Computed values

K$_2$MgTe$_2$ (Ibam) | HSE06 with spin-orbit coupling | minimum direct gap minus fundamental gap from HSE06 with spin-orbit coupling: 0.00 eV | spin–orbit lowering of the HSE06 gap E$_g$: 0.10 eV
CuFeO$_3$ (R$\bar{3}$), (01$\bar{1}$5) slab | r2SCAN+U | surface energy σ: 1.35 J/m²
Ag$_2$InAlTe$_4$ (I$\bar{4}$) | rev-vdW-DF2 | crystal density: 5.56 g/cm3 | energy relative to competing phases: 1 meV per atom
La$_4$BiTe$_7$ (P$\bar{4}$m2), (110) slab | r2SCAN+rVV10 | surface energy σ: 0.66 J/m²
PbCd$_2$O$_4$ (Imma), temperature: 300, grain: 20, mass of: O, mass: 27.7 | Boltzmann equation in the hybrid HSE06, with O's mass set to 27.7 | direction-averaged κ$_L$ (20 nm grains, 300 K, HSE06 phonon BTE, one element's mass modified): 2.32 W m-1 K-1
Ca$_4$OF$_6$ (P4$_2$/nmc), temperature: 300 | HSE | lattice thermal conductivity along the c axis at 300 K (BTE, HSE06): 4.40 W m-1 K-1
NiGeF6 (R-3), (01-12) surface | r2SCAN+U | surface energy σ: 0.49 J/m²
SrB2O4 (Pbcn) | r2SCAN+rVV10 | net magnetic moment μ: 0.00 μB per atom